Simulation summary

| Formula | Functional | Remark | Activation energy for adatom hopping on the upper terrace [eV] | Ea for hopping along the step foot [eV] | Activation energy for hopping down over the step edge, starting at the upper edge [eV] | Step-edge (Ehrlich–Schwoebel) barrier for interlayer hopping, descent saddle minus terrace saddle [eV] | Activation energy for step descent via the exchange mechanism, starting at the upper edge [eV] | Ehrlich–Schwöbel barrier via atomic exchange (saddle-point energy at the step minus that on the terrace) [eV] |
|---|---|---|---|---|---|---|---|---|
| a single Ir adatom at a B step (with a triangular microfacet), with Ni in every second site of its edge, of Ir(111) | r2SCAN+rVV10 | this method missed its lab check on barriers; the adatom is metastable, as it's lower once it enters or rearranges the surface; the slab's magnetism may be an artefact; the added element's arrangement is assumed | 0.349 | 0.871 | 0.871 | 0.277 | 0.350 | -0.244 |
| isolated Cu adatom at an Sb-alloyed close-packed step edge on Cu(100) (Sb in alternate edge sites) | DFT (PBEsol) | the same calculation in r2SCAN+rVV10 missed its lab check on barriers; the adatom is metastable, as it's lower once it enters or rearranges the surface; it may sink or react before it hops; the added element's arrangement is assumed | 0.623 | 0.432 | 0.909 | 0.566 | 0.115 | -0.228 |